Crystal & Symmetry & Case & Method & Remark & E_form [eV] \\
\hline
Co4Cu & I4/mmm & neutral Cu vacancy, 25-atom cell, Cu-rich & hybrid DFT (HSE06) & doubtful: it includes the strain energy of another functional's geometry & 0.31 \\
CdMgO2 & Pmmn & V_O^{0} center (next to 2 Cd and 4 Mg), 32-atom host supercell, chemical potentials taken from the elemental phases & DFT (LDA) & doubtful: it includes the strain energy of another functional's geometry & 4.50 \\
AgSrSi & P63/mmc & Ag_Si^{0} center, 24-atom host supercell, chemical potentials taken from the elemental phases & rev-vdW-DF2 & doubtful: it includes the strain energy of another functional's geometry & 0.24 \\
LuYF6 & Fm-3m & Y_i^{0} center, 32-atom host supercell, chemical potentials taken from the elemental phases & LAK & doubtful: it includes the strain energy of another functional's geometry & 1.80 \\
SnSi6 & C2/m & Sn_Si^{0} center (site 5 of 6), 42-atom cell, Sn-rich growth conditions & hybrid DFT (HSE06) & doubtful: it includes the strain energy of another functional's geometry & 0.48 \\
In5Bi2Te & Fmm2 & neutral Te vacancy, 32-atom cell, from the pure elements & PET-OMat-S (machine-learned potential) & - & 1.24 \\
InCu2AuS4 & I-42m & V_Cu^{0} center, 32-atom host supercell, chemical potentials taken from the elemental phases & DFT (r2SCAN) & - & 1.70 \\
Cu2NbZr3 & P4/mmm & V_Nb^{0} center, 24-atom host supercell, chemical potentials taken from the elemental phases & r2SCAN+SOC & - & 1.47 \\
Nb2ZrHf2S10 & P3m1 & V_S^{0} center (site 6 of 10), 45-atom host supercell, chemical potentials taken from the elemental phases & r2SCAN+D3(BJ) & - & 3.89 \\
GaCoRuV & P4mm & v_Ru^{0} center, 32-atom host supercell, chemical potentials taken from the elemental phases & DFT (r2SCAN) & - & 2.01 \\
TaAu2Cu & P4/mmm & neutral Au-on-Ta antisite, 32-atom cell, from the pure elements & DFT (r2SCAN) & - & 0.82 \\
cubic strontium ferrate(IV) & - & Fe_Sr^{0} center, 35-atom host supercell, chemical potentials taken from the elemental phases & DFT-PBEsol & - & 6.22 \\
Ti5P3 & P63/mcm & V_Ti^{0} center (8-fold site), 32-atom cell, P-rich growth conditions & DFT (LDA) & doubtful: it includes the strain energy of another functional's geometry & 0.14 \\
FeWNb14 & P4/mmm & V_Nb^{0} center (site 5 of 5), 32-atom host supercell, chemical potentials taken from the elemental phases & hybrid DFT (HSE06) & doubtful: it includes the strain energy of another functional's geometry & 1.29 \\
AgLiCl2 & P-4m2 & Ar_i^{0} center, 32-atom host supercell, chemical potentials taken from the elemental phases & r2SCAN+D4 & doubtful: it includes the strain energy of another functional's geometry & 1.06 \\
Sn5GaMn6Zr & P-6m2 & V_Sn^{0} center (site 1 of 4), 39-atom host supercell, chemical potentials taken from the elemental phases & DFT (r2SCAN) & - & 1.58 \\